First-principles data

## CuAuIn2Te4 (I-4)
LDA results
frequency of the highest optical mode at Γ in the computed cell: 188.2 1/cm
ΔH_mix relative to AuInTe2 (I-42d) and CuInTe2 (I-42d): 0.890 meV per atom